{"formula": "clean Ni(111)", "case": "ordered monolayer of the phosphonic acid C11H26NO3P (R-PO(OH)2 → RPO3H* + ½ H2, R = 11-aminoundecyl), 4.81 molecules/nm², 1 per cell", "xc": "optB88-vdW on rev-vdW-DF2 geometries", "remark": "not checked against measurements", "reaction energy per molecule (from the uncoated surface and the gas, negative if favourable) [eV]": -2.95}
{"formula": "amorphous In-Ga-Zn oxide (In:Ga:Zn = 3:2:1)", "case": "O atom (bonded to 1 In, 1 Ga and 2 Zn; to 1 Ga and 2 Zn without the defect; 3.30 Å from the defect) at an O vacancy holding one H (charge +1; as H on metal; the missing O was bonded to 1 In, 1 Ga and 1 Zn; nearest metals Ga at 1.7 Å, In at 2.0 Å, Zn at 3.2 Å, Ga at 3.2 Å and In at 3.7 Å)", "xc": "r2SCAN", "remark": "such values missed their lab check; a learned potential made the glass; includes a lasting rearrangement of the glass; the sign means little, as η is near 1", "quadrupole coupling C_Q of ¹⁷O [MHz]": 2.14, "field-gradient asymmetry η": 0.92}
{"formula": "Ge3≡Ge• dangling bond near the HfO2/Ge(001) interface", "case": "0.7 Å into the Ge from interface 2, the lower (001) face of Ge against HfO2, total charge 0, reaction: among the atoms of Ge• + HCl, a step that breaks Ge-Ge, Hf-O and O-H and forms Ge-H and Hf-Cl", "xc": "HSE06", "remark": "one path at one site in one model; an end point may not be fully relaxed; the path dips below its end; the products have a lower arrangement; not checked against measurements", "energy of the final state relative to the neutral dangling bond alone and HCl in the gas [eV]": 0.82}
{"formula": "OH/4H-SiC(0001) (1 OH on every top-layer Si)", "case": "surface O atom (bonded to Si, and to C of the adsorbate; level with the adsorbate-free surface's top heavy atom) beside reacted CF2 (turned into CHF2 (with H from the slab, on O)), 1.02 nm⁻² coverage", "xc": "r2SCAN+rVV10", "remark": "an idealized termination; other products may be lower", "bond length O-Si [Å]": 1.66, "bond length O-C (to the adsorbate) [Å]": 1.34}
{"formula": "subsurface O interstitial in Si-terminated RhSi(011) with the MnP structure", "case": "with b < a < c, 5.1 O/nm² adsorbed layer (4 per cell), its most weakly bound atom at the lowest-energy site 2.15–4.3 Å deep, the rest of the layer staying on the surface", "xc": "rev-vdW-DF2", "remark": "a host atom moved far off its site", "vibrational frequency of O in the fixed host (lowest of three modes) [cm⁻¹]": 307, "vibrational frequency of O in the fixed host (middle of three modes) [cm⁻¹]": 386, "vibrational frequency of O in the fixed host (highest of three modes) [cm⁻¹]": 527}
{"formula": "monoclinic ZrO2", "sg": "P21/c", "case": "substitutional gold impurity at the zirconium site, charge -3, atom: O with 3 Zr at 2.05 to 2.16 Å, 2.4 Å from the defect", "xc": "PBEsol ΔSCF on r2SCAN geometries", "remark": "such values missed their lab check", "core-level O 1s binding-energy shift (relative to the same site in the perfect crystal) [eV]": -1.17, "core-level O 1s binding-energy shift (relative to the mean over O's sites in the perfect crystal) [eV]": -0.95}
{"formula": "AbbA BccB → AbbA CaaC sliding transition in GaSe-type In2SeTe bilayers with Te faces at the interface (Se-In-In-Te below, Te-In-In-Se above)", "case": "stacking listed bottom to top, anions in uppercase", "xc": "LDA", "remark": "not checked against measurements", "2D elastic constant C11 of one layer [N/m]": 52.5, "2D elastic constant C12 of one layer [N/m]": 14.0}
{"formula": "amorphous SiO2 with 4.1 F per nm²", "case": "etch step (*O)2SiF2 + HF(g) → (*O)SiF3 + *OH (HF breaking the Si-O back bond; once the site has reacted with 1 HF), at the Si that starts bonded to F at 1.56, F at 1.57, O at 1.60 and O at 1.60 Å, whose 1.60 Å bond breaks, 1.45 nm² cell", "xc": "transition-state theory on rev-vdW-DF2//r2SCAN+rVV10", "remark": "r2SCAN+rVV10 missed its lab check on barriers; one patch of a glass that a learned potential made; one site of one small amorphous model; the surface is metastable, as it has a lower form", "log10 of the rate of crossing the barrier in s⁻¹ (from the gas at 1 Torr, per free site, 25 °C)": -10.2, "log10 of the rate of crossing the barrier in s⁻¹ (from the gas at 1 Torr, per free site, 250 °C)": -5.0, "log10 of the rate of crossing the barrier in s⁻¹ (from the gas at 1 Torr, per free site, 600 °C)": -2.2, "log10 of the rate constant of crossing the barrier in s⁻¹ (from the adsorbed state, 25 °C)": -4.5, "log10 of the rate constant of crossing the barrier in s⁻¹ (from the adsorbed state, 250 °C)": 2.5}
{"formula": "Sr/Zr co-substituted wurtzite GaN with cation-site fractions of 8.33% Sr and 8.33% Zr", "case": "single-domain, fully relaxed Ga40Sr4Zr4N48 supercell, one special quasi-random structure", "xc": "r2SCAN+rVV10", "remark": "not checked against measurements", "piezoelectric constant e33 [C/m²]": 0.92, "piezoelectric constant e31 [C/m²]": -0.44, "piezoelectric constant e15 [C/m²]": -0.34, "piezoelectric constant e31,f of a clamped film [C/m²]": -0.76}
{"formula": "H-doped Σ9 (114)[1-10] symmetric tilt grain boundary of fcc Cu", "case": "solute coverage of one atom per 1.08 nm²", "xc": "RPBE", "remark": "the same calculation in r2SCAN missed its lab check", "segregation energy from an interstitial site in bulk Cu (negative if bound) (most stable site) [eV]": -0.08}
{"formula": "bare In0.5Ga0.5As(110)", "case": "N atom (bonded to 3 H, and to Ga of the surface) of intact adsorbed NH3, coverage 0.69 per nm²", "xc": "PBEsol ΔSCF on r2SCAN+rVV10 geometries", "remark": "not checked against measurements; the alloy is an ordered stand-in", "core-level N 1s binding-energy shift (relative to N bonded to 3 H in gaseous NH3) [eV]": -0.34}
{"formula": "amorphous Hf2Si2O5N2", "case": "reaction Si-O + HCl → Si-Cl + H-O of one molecule with one Si-O bond, at one 1.58 Å bond picked for a low transition state, with the attacked Si bonded to 4 O, and the leaving O to 1 Si and 1 Hf at an angle of 139° to the bond, in the product", "xc": "r2SCAN+rVV10", "remark": "a learned potential made the glass; other bonds change too; the molecule splits at another bond first; the attacked bond doesn't fully break", "distance from the attacked Si to the leaving O [Å]": 1.78, "distance from the attacked Si to the molecule's Cl [Å]": 2.23, "distance from the molecule's Cl to the transferred H [Å]": 2.76, "distance from the leaving O to the transferred H [Å]": 0.97}
{"formula": "(2×1)-reconstructed Si0.5Ge0.5(100) surface with each dimer atom terminated by one fluorine atom", "case": "etch step (*Si)GeF3 + *Ge-F → *Si + *Ge + GeF4(g) (GeF4 leaving, with a neighbour's F; once the site has reacted with 2 F2), at the Ge that starts bonded to F at 1.70, F at 1.76, F at 1.76, F at 2.27 and Si at 2.37 Å, whose 2.37 Å bond breaks, 1.22 nm² cell", "xc": "RPBE//r2SCAN+rVV10", "remark": "not checked against measurements; may include the relief of strain in an etched pit; one random arrangement of the alloy", "reaction energy (to the adsorbed products, before desorption) [eV]": 0.37}
{"formula": "otherwise H-saturated Ge(110) surface", "case": "band of the bend of GeH bonded to three Ge (2 modes per cell) beside the reacting site before the step SiH4(g) → SiH3* + H* (at two bonded surface atoms (bare Ge and bare Ge)), simulation cell of 1.4 nm²", "xc": "rev-vdW-DF2", "harmonic wavenumber (intensity-weighted mean) [cm-1]": 547}
{"formula": "slab model of the tetragonal HfO2 (110) surface (P42/nmc, free-standing, 8 cation layers)", "case": "H2O adsorbed on both surfaces at 2 per 26 Å² each, indexed to lattice parameters 3.6, 3.6 and 5.2 Å", "xc": "LDA on r2SCAN+rVV10 geometries", "remark": "the same calculation in r2SCAN+rVV10 missed its lab check; the bare film is only metastable; it may have no barrier to the lower form; only metastable", "energy change from the bare film (per H2O taken up, negative if favorable) [eV]": -2.286}
{"formula": "Ge4 S1 Se3", "sg": "P-1", "case": "substitutional antimony impurity at the selenium site, ordered alloy, Wyckoff position 2i, coordinated by 3 Ge at an average distance of 2.57 Å", "xc": "DD-RSH-CAM", "distance from the Sb atom to its nearest neighbour, Ge (charge 0) [Å]": 2.72, "displacement of the Sb atom from the lattice site (charge 0) [Å]": 0.14, "distance from the Sb atom to its nearest neighbour, Ge (charge -1) [Å]": 2.70, "displacement of the Sb atom from the lattice site (charge -1) [Å]": 0.14}